Calculated properties

At the r2SCAN+rVV10 level, one scandium atom on a free-standing, defect-free graphene sheet (adsorbed state, relaxed) shows a QTAIM charge of Sc of 0.93 e and a d$_{min}$(Sc–C) of 2.44 Å.
According to r2SCAN (VASP), Sc_Si at a triple Shockley stacking fault (3SSF) of type (5,3) on (0001) in SiC [P6$_{3}$mc] (4H polytype, Zhdanov symbol read towards the Si-terminated face, charge state q = -1) has a net atomic charge of Sc from Bader analysis, site nearest the fault plane of 1.7 e, a minimum Sc–C separation for the site nearest the fault plane of 2.102 Å, a distance of the Sc atom from its nominal position when occupying the site nearest the fault plane of 0.01 Å, a Bader charge of Sc far from the fault of 1.7 e, a shortest Sc–C bond length far from the fault of 2.107 Å and a Sc off-site displacement (far from the fault plane) of 0.07 Å.